Crystal; Space group; Case; Theory; Result
(110) Cu5Pd5La2 surface; Pmmm, #47; -; r2SCAN; surface energy 1.51 J m-2
Ta6ReAu; Pm-3; (321) surface; r2SCAN+rVV10; surface energy 3.30 J m-2
KCuTe2; P21/c; -; HSE06; calculated E_g 1.34 eV
ordered Ga0.25Al0.75P; P-43m, #215; -; QSGW with the vertex; "E_g (QSGW with vertex corrections) 2.64 eV; E_g^dir (QSGW + vertex) 2.64 eV"
Cu3PSe2S2; Pmn2_1, #31; -; HSE06; ΔE_f -0.32 eV per atom
Sn2Sr5As6; Pbam, #55; carriers: electrons; HSE06 with spin-orbit coupling where it matters, over all directions; average electron effective mass 0.17 m_0
Ru4Zn3O12; Im-3, #204; -; r2SCAN; compression modulus 229 GPa
Al2GeSe; I-42d; -; HSE06+D3; "calculated smallest direct band-gap energy E_g,dir 1.95 eV; calculated band gap including spin-orbit coupling 1.73 eV; ρ 3.72 g/cm^3; energy above the convex hull of competing phases 46 meV atom⁻¹"
Fe2CoGe; Pmmn; (021) surface; r2SCAN; surface energy 1.52 J m-2
(010) PtPd2Ti2 surface; Cmcm, #63; -; r2SCAN+rVV10; surface energy 1.98 J m-2
Sc3Se4; C2/m, #12; -; r2SCAN; V/N 22.9 Å³/atom
ordered CdTe0.5Se0.5; P-4m2, #115; Tl_Cd defect; r2SCAN+rVV10, against HSE06's band edges; "donor transition level below the conduction band minimum 0.35 eV; min(E_T − E_V, E_C − E_T) for the deepest defect level 0.35 eV; defect PL peak position 0.62 eV; classical carrier capture barrier ΔE_b 0.24 eV"
(110) LaAgC2O6 surface; Pmc2_1, #26; -; HSE06, as a correction to r2SCAN+rVV10; "ionization potential from the HSE06 hybrid functional 4.79 eV; EA (HSE06) 0.50 eV"
(041) Zr2Pa surface; Cmcm, #63; -; r2SCAN+rVV10; vacuum work function 3.74 eV
Ir3Zr5Y2; Cmc2_1, #36; -; r2SCAN; calculated E_g 0.00 eV
Nb7Sn; Fmmm; -; r2SCAN; V/N 19.0 Å³/atom
ordered Mg0.8Zn0.2Se; P2_1, #4; -; HSE06; "calculated smallest direct band-gap energy E_g,dir 3.38 eV; calculated band gap including spin-orbit coupling 3.26 eV; ρ 3.60 g/cm^3; energy above the convex hull of competing phases 6 meV atom⁻¹"
ErLiTe2; P-42_1m, #113; -; r2SCAN+rVV10; "ρ 6.12 g/cm^3; energy above the convex hull of competing phases 45 meV atom⁻¹"
Zr4FeZn3; Im-3m; -; r2SCAN; "maximum local magnetic moment 2.24 μB; magnetic polarization J 0.00 T; magnitude of the spin polarisation P at the Fermi energy 0.00 %; E(lowest non-FM order) − E(FM) -40 meV per magnetic atom"
SnTi2O6; P-31m, #162; Fe_Sn defect; the study of a defect (r2SCAN, against HSE06's band edges); defect formation enthalpy at mid-gap E_F under the growth conditions most favourable to the defect 1.13 eV
(102) Cu3PSe4 surface; I-42m, #121; slab: large; r2SCAN; r²SCAN adsorption energy of H -0.424 eV
(001) ordered Cu3Sn0.5Ge0.5 surface; Pmm2, #25; -; r2SCAN; surface energy 0.98 J m-2
IrLa2O6; P2_1/c, #14; -; r2SCAN; "shear modulus 38 GPa; Young's modulus of elasticity 99 GPa"
Ba2Ga2Ti4O13; C2/m; -; r2SCAN+U; V/N 12.6 Å³/atom